monoclinic Li2O10Sr4 (C2/m, monoclinic) | r2SCANh | volume 13 A^3/atom
KSnSb (R-3m), temperature: 300, bands: hse06, carriers: electrons, doping: 19 | phonons at Γ and the response to a field (r2SCAN+rVV10) | static dielectric constant εs (AMSET input) 11.9 | effective polar phonon energy 17 meV
cubic HgPbSc (F-43m, cubic), start: r²SCAN | G₀W₀@r2SCAN | G0W0 quasiparticle lifetime of electrons 2 eV above the Fermi level 1.4 fs | G₀W₀ IMFP for 2 eV electrons 0.7 nm | G0W0 hole lifetime at 2 eV 7.9 fs | G0W0 hole inelastic mean free path at 2 eV 3.6 nm | G₀W₀ IMFP for 5 eV electrons 0.5 nm
TlBiHf2(BO3)4 (P-1) | DFT (r2SCAN) | B0 107 GPa
orthorhombic Al6Ga2P6S3 (Cmc21, orthorhombic), (110) slab | DFT (r2SCAN) | surface energy 0.7 J/m^2
orthorhombic CaNi2O5 (Pmmn, orthorhombic) | Meep, on r2SCAN+U with the gap of HSE06 | WGP ER (λ = 365 nm) 8.0 dB | wire grid polarizer transmission (365 nm) 74 %
Sr2Ac3N3H4 (I4/mmm) | DFT (r2SCAN) | electron effective mass for density of states calculations 0.71 m0 | m*_DOS,h 2.80 m0 | smallest vertical gap to the next band up among states near the conduction band edge 0.63 eV | effective electron mass mn* in the direction of lowest mass 0.26 m0 | energy separation between the CBM and the opposite-spin conduction band edge 0.00 eV | energy separation to the next conduction band at the CBM 0.71 eV
orthorhombic Al3GeLiSb2 (Imm2, orthorhombic), carriers: holes | a model fitted to full electron-phonon transport (PBEsol, on bands fitted to HSE06's, with spin-orbit coupling) | peak directionally averaged thermoelectric power factor for holes, predicted by a model fit to full matrix elements 19 μW/(cm K²)
orthorhombic B6Mg2Ti (Pbam, orthorhombic) | DFT (r2SCAN) | volume 10 A^3/atom
cubic ordered Sn0.375Ge0.5Si0.125 (P-43m, cubic) | r2SCAN+rVV10 | B0 63 GPa
LiTaN2 (I-42d) | r2SCAN with the gap of HSE06, with independent particles | extinction coefficient k of the film at 248 nm 0.86 | Re(ñ) of the film at 248 nm 3.12
Sc8O5N (Pmmm) | DFT (r2SCAN) | volume 13 A^3/atom